amorphous SiO2 capped with amorphous Al2O3, Al atom (bonded to 1 H at 1.62 Å and 4 O at 1.74 to 1.94 Å; bonded to the added H; 1.2 Å into the amorphous Al2O3 from the interface) at interstitial H (charge -1; 0.5 Å into the amorphous Al2O3 from the interface) in a stack by PBEsol ΔSCF on HSE06 geometries (remark: atoms' shifts narrowly missed their lab check; one small model of the interface; includes a wider rearrangement of the stack; the frozen core made Al's shifts 12% off in test molecules) -> ΔBE (Al 2p, same atom, with defect minus without) -1.00 eV, Al 2p chemical shift due to initial-state effects, relative to the same atom in the defect-free system -0.71 eV, core-hole screening contribution to the Al 2p shift with respect to the same atom in the absence of the defect -0.29 eV
Al2O3 on (0001)-oriented SiC (4H polytype), Al atom (bonded to 4 O at 1.80 to 2.14 Å and 1 C at 2.06 Å; 1.1 Å into the amorphous Al2O3 from the interface at the C face (000-1) of 4H-SiC) in a stack by r2SCAN ΔSCF on HSE06 geometries (remark: atoms' shifts narrowly missed their lab check; one small model of the interface; the frozen core made Al's shifts 12% off in test molecules) -> aluminum 2p binding energy minus its average over the interior of the amorphous Al2O3 layer -0.60 eV
α-Al2O3, substitutional molybdenum impurity at the aluminum site, charge +3, atom: Al with 6 O at 1.79 to 2.10 Å, 2.8 Å from the defect by PBEsol ΔSCF on r2SCAN geometries (remark: such values missed their lab check, which had only other elements) -> Al 2p core-level shift relative to the perfect crystal 1.44 eV
wurtzite AlN (P63mc), Ir on Al's site, charge +2, atom: Al with 4 N at 1.86 to 1.95 Å, 3.0 Å from the defect by PBEsol ΔSCF on r2SCAN geometries (remark: such values missed their lab check, which had only other elements) -> Al 2p core-level shift relative to the perfect crystal 1.00 eV
amorphous InGaZn4O7 capped with amorphous Al2O3, Al atom (bonded to 4 O at 1.77 to 1.89 Å; 1.3 Å from the defect's centre; 2.1 Å into the amorphous Al2O3 from the interface) at an O vacancy with added 2 H (charge +2; 1.4 Å into the amorphous Al2O3 from the interface) in a stack by r2SCAN ΔSCF on HSE06 geometries (remark: atoms' shifts narrowly missed their lab check; one small model of the interface; includes a wider rearrangement of the stack; the frozen core made Al's shifts 12% off in test molecules) -> ΔBE (Al 2p, same atom, with defect minus without) 1.09 eV
overlayer of Al2O3 on (001)-oriented GaAs terminated by arsenic atoms, Al atom (bonded to 5 O at 1.80 to 2.06 Å; 5.9 Å into the amorphous Al2O3 from the interface) in a stack by r2SCAN ΔSCF on HSE06 geometries (remark: atoms' shifts narrowly missed their lab check; one small model of the interface; the frozen core made Al's shifts 12% off in test molecules) -> aluminum 2p binding energy minus its average over the interior of the amorphous Al2O3 layer 0.63 eV
monoclinic ZrO2 (P21/c), Al on Zr's site next to interstitial H, charge 0, atom: Al with 6 O at 1.87 to 2.13 Å, part of the defect by r2SCAN ΔSCF (remark: such values missed their lab check, which had only other elements) -> ΔE_B(Al 2p) relative to Al_Zr (q = -1) 0.15 eV, initial-state term of ΔE_B(Al 2p) (reference: Al on the Zr site, defect charge -1) 0.13 eV, final-state relaxation contribution to the Al 2p BE shift (reference: Al on the Zr sublattice at charge -1) 0.02 eV
amorphous Al2O3 on amorphous In3GaZn2O8, Al atom (bonded to 4 O at 1.72 to 1.84 Å; 2.1 Å from the defect's centre; 1.9 Å into the amorphous Al2O3 from the interface) at an O vacancy (charge 0; 0.1 Å into the amorphous In3GaZn2O8 from the interface) in a stack by PBEsol ΔSCF on HSE06 geometries (remark: atoms' shifts narrowly missed their lab check; one small model of the interface; not converged with the cell's size; the frozen core made Al's shifts 12% off in test molecules) -> Al 2p chemical shift from the average binding energy in the bulk-like region of the amorphous Al2O3 in the absence of the defect -0.01 eV, initial-state contribution to the Al 2p core-level shift relative to the mean line position inside defect-free amorphous Al2O3 0.20 eV, final-state contribution to the Al 2p core-level shift relative to the mean line inside defect-free amorphous Al2O3 -0.21 eV